Computed values

## TiMo2Sn [Ama2]
revTPSS results
mean density of states in a window of roughly ±0.2 eV centred on EF: 0.561 states/eV per atom

## NiSnSb [F4̄3m]
BLYP results
mean density of states in a window of roughly ±0.2 eV centred on EF: 0.684 states/eV per atom
⟨vF⟩: 6.304 10⁵ m/s

## CaRu3B2 [P6/mmm]
DFT-r2SCAN results
mean density of states in a window of roughly ±0.2 eV centred on EF: 0.961 states/eV per atom
ħω_p (directional average): 4.999 eV
basal-plane Drude plasma energy ħω_p: 3.866 eV
free-carrier plasma energy in the c direction: 6.715 eV
mean ρ0 × λ over crystal directions: 7.525 10⁻¹⁶ Ω m²
ab-plane ρ × λ: 11.24 10⁻¹⁶ Ω m²

## PtAl [P3m1]
DFT-r2SCAN results
mean density of states in a window of roughly ±0.2 eV centred on EF: 0.347 states/eV per atom
ħω_p (directional average): 4.793 eV
basal-plane Drude plasma energy ħω_p: 5.019 eV
free-carrier plasma energy in the c direction: 4.307 eV
mean ρ0 × λ over crystal directions: 14.75 10⁻¹⁶ Ω m²
ab-plane ρ × λ: 13.05 10⁻¹⁶ Ω m²

## Rh₇Pt [Fm3̄m]
DFT-HSE06 results
mean density of states in a window of roughly ±0.2 eV centred on EF: 0.933 states/eV per atom

## VMo₅Ge₂ [P4̄m2]
MS-B86bl results
mean density of states in a window of roughly ±0.2 eV centred on EF: 0.522 states/eV per atom

## AgTi [Cmme], using the MgTi cell parameters
LAK results
mean density of states in a window of roughly ±0.2 eV centred on EF: 0.780 states/eV per atom
⟨vF⟩: 2.612 10⁵ m/s

## In₃NAs₂ [P3m1], +3% [0001] uniaxial strain
DFT-PBEsol results
mean density of states in a window of roughly ±0.2 eV centred on EF: 0.158 states/eV per atom
ħω_p (directional average): 1.604 eV
basal-plane Drude plasma energy ħω_p: 1.799 eV
free-carrier plasma energy in the c direction: 1.115 eV
mean ρ0 × λ over crystal directions: 79.00 10⁻¹⁶ Ω m²
ab-plane ρ × λ: 63.44 10⁻¹⁶ Ω m²

## VPdAl₂ [P4/mmm]
DFT-PBEsol results
mean density of states in a window of roughly ±0.2 eV centred on EF: 0.700 states/eV per atom
⟨vF⟩: 3.201 10⁵ m/s
Hill shear modulus: 68.74 GPa
Hill Young's modulus EH: 180.3 GPa
c11: 244.0 GPa
c12: 99.00 GPa

## VB₂ [R3̄m], +1.6% [0001] uniaxial strain
rSCAN results
mean density of states in a window of roughly ±0.2 eV centred on EF: 0.193 states/eV per atom

## Zr₂Sn [I4/mmm], using the Ta₂Sn cell parameters
DFT-HSE06 results
mean density of states in a window of roughly ±0.2 eV centred on EF: 0.399 states/eV per atom
⟨vF⟩: 3.982 10⁵ m/s

## Co₂CuAl [Fm3̄m], using the Rh₂CuAl cell parameters
DFT-HSE06 results
mean density of states in a window of roughly ±0.2 eV centred on EF: 0.301 states/eV per atom
electron spin polarization in an energy window around EF: -21.55 %
largest single-site spin moment (m_max): 1.878 μB

## ordered W₀.₂₅Mo₀.₇₅ [P4/nmm]
DFT-HSE06 results
remark: doubtful
mean density of states in a window of roughly ±0.2 eV centred on EF: 0.385 states/eV per atom

## Ba₃MgO [Pm3̄m], +1% isotropic strain within the (001) plane
DFT (LDA) results
mean density of states in a window of roughly ±0.2 eV centred on EF: 1.025 states/eV per atom
elastic strain energy: 0.575 meV atom⁻¹
mean in-plane stress (negative in compression): 0.303 GPa

## TaNb₂Si₂ [P4/mbm]
DFT-PBEsol results
mean density of states in a window of roughly ±0.2 eV centred on EF: 0.617 states/eV per atom
Hill shear modulus: 124.6 GPa
Hill Young's modulus EH: 312.6 GPa
c11: 377.9 GPa
c12: 148.7 GPa
c13: 137.0 GPa

## TaCoRh₂ [P4/mmm]
BEEF-vdW results
mean density of states in a window of roughly ±0.2 eV centred on EF: 0.743 states/eV per atom
⟨vF⟩: 3.714 10⁵ m/s

## ordered GaAs₀.₂Sb₀.₈ [R3m]
DFT-PBEsol results
mean density of states in a window of roughly ±0.2 eV centred on EF: 0.035 states/eV per atom
Hill shear modulus: 31.90 GPa
Hill Young's modulus EH: 80.02 GPa
c11: 101.0 GPa
c12: 33.81 GPa
c13: 27.25 GPa

## VCuAl₂ [P4/mmm]
HISS results
mean density of states in a window of roughly ±0.2 eV centred on EF: 0.169 states/eV per atom
⟨vF⟩: 6.785 10⁵ m/s
Hill shear modulus: 94.53 GPa
Hill Young's modulus EH: 233.2 GPa
c11: 262.1 GPa
c12: 83.32 GPa

## Sr₂Cd₃O₅ [Immm], using the Sr₂Zn₃O₅ cell parameters
mBEEF results
mean density of states in a window of roughly ±0.2 eV centred on EF: 0.071 states/eV per atom

## AuInSn [P2/m]
DFT-HSE06 results
mean density of states in a window of roughly ±0.2 eV centred on EF: 0.347 states/eV per atom

## TaPt [P4/nmm]
rMS-RPBEl results
mean density of states in a window of roughly ±0.2 eV centred on EF: 0.450 states/eV per atom
⟨vF⟩: 5.703 10⁵ m/s
ΔE relative to P4/mmm: 68.29 meV atom⁻¹

## Ca₂IrO₃ [Immm]
DFT-PBEsol results
mean density of states in a window of roughly ±0.2 eV centred on EF: 0.350 states/eV per atom

## La2AgSi [Pmmm]
DFT-PBEsol results
mean density of states in a window of roughly ±0.2 eV centred on EF: 0.793 states/eV per atom
⟨vF⟩: 3.350 10⁵ m/s
Hill shear modulus: 22.24 GPa
Hill Young's modulus EH: 59.53 GPa
ħω_p (directional average): 3.804 eV
mean ρ0 × λ over crystal directions: 15.94 10⁻¹⁶ Ω m²

## VPtAl₂ [P4/mmm]
DFT-HSE06 results
mean density of states in a window of roughly ±0.2 eV centred on EF: 0.497 states/eV per atom
⟨vF⟩: 4.502 10⁵ m/s
Hill shear modulus: 72.76 GPa
Hill Young's modulus EH: 192.6 GPa
c11: 272.7 GPa
c12: 152.7 GPa